Ag2SeS (space group R-3m) by PBE => density of electronic states g(E) within roughly 0.2 eV on either side of the Fermi level 0.553 states/eV per atom, average Fermi velocity 6.590 10⁵ m/s
MnNi2Ge2 (space group Cmcm), (100) biaxial strain, ε_∥ = -3%, ε_⊥ = 0 by PBE (remark: doubtful) => density of electronic states g(E) within roughly 0.2 eV on either side of the Fermi level 1.505 states/eV per atom, elastic strain energy 22.52 meV/atom, average of the two in-plane principal stresses (tension taken as positive) -9.418 GPa
KTaS3 (space group Pm-3m) by PBEsol => density of electronic states g(E) within roughly 0.2 eV on either side of the Fermi level 0.355 states/eV per atom
Mn4Sn2CN (space group P-3m1) by PBE => density of electronic states g(E) within roughly 0.2 eV on either side of the Fermi level 0.771 states/eV per atom, DOS spin polarization near E_F -58.12 %, maximum local spin moment 1.993 μ_B
LaNiO3 (space group Pm-3m), at 3 GPa by rSCAN (remark: doubtful) => density of electronic states g(E) within roughly 0.2 eV on either side of the Fermi level 0.222 states/eV per atom
MgZn (space group Pm-3m), at 5 gigapascals by AM05 => density of electronic states g(E) within roughly 0.2 eV on either side of the Fermi level 0.300 states/eV per atom, average Fermi velocity 12.70 10⁵ m/s
B1 tin monocarbide by PBE => density of electronic states g(E) within roughly 0.2 eV on either side of the Fermi level 0.445 states/eV per atom, average Fermi velocity 6.600 10⁵ m/s
SnZnSe2 (space group P4mm), using the SnZnS2 cell parameters by vdW-DF-cx => density of electronic states g(E) within roughly 0.2 eV on either side of the Fermi level 0.293 states/eV per atom, average Fermi velocity 4.994 10⁵ m/s
Co3NiSiPb (space group P3m1) by PBEsol => density of electronic states g(E) within roughly 0.2 eV on either side of the Fermi level 1.198 states/eV per atom, DOS spin polarization near E_F -45.03 %, maximum local spin moment 0.882 μ_B
CdGePAs (space group R3m) by PBE => density of electronic states g(E) within roughly 0.2 eV on either side of the Fermi level 0.346 states/eV per atom
HfSnSe2Te2, isolated sheet, ε_biax = +3% in plane by LDA => density of electronic states g(E) within roughly 0.2 eV on either side of the Fermi level 0.285 states/eV per atom
Si5C (space group I-4m2), ε_[001] = +2%, uniaxial by revTPSS => density of electronic states g(E) within roughly 0.2 eV on either side of the Fermi level 0.064 states/eV per atom